Computed values

ordered Sc0.25Al0.75N (#25), Pb at the Al position (site 2 of 2), 1 out of 12; DFT (PBE); substitution energy: 5.94 eV
Ga2Al4PAs5 (#156), Te at the As position (site 5 of 5), 1 out of 15; r2SCAN meta-GGA (remark: doubtful: it includes the strain energy of another functional's geometry); substitution energy: 1.42 eV
K3Mo2O7I (#194), vanadium at the Mo position, 1 out of 4; revPBE (remark: doubtful: it includes the strain energy of another functional's geometry); substitution energy: 0.51 eV
Pb3S2Se (#2), P at the S position (site 3 of 3), 1 out of 12; r2SCAN meta-GGA (remark: doubtful); substitution energy: 1.88 eV